Calculated properties

An O atom (neighbours Ga at 1.91 Å (which has 4 O), Ga at 1.94 Å (5 O), In at 2.17 Å (4 O); 3.69 Å from the defect) at interstitial H (charge -1; as H on metal; nearest metals In at 1.8 Å, Zn at 2.1 Å, In at 2.8 Å, Ga at 3.1 Å and Zn at 3.3 Å) in amorphous InGaZnO4 (cooled at 270 K/ps) was studied in HSE06 on r²SCAN geometries (remark: such values missed their lab check; a learned potential made the glass; usually not the lowest form at this charge; includes a lasting rearrangement of the glass), where its oxygen-17 quadrupolar coupling C_Q equals 5.71 MHz and its EFG tensor asymmetry equals 0.51.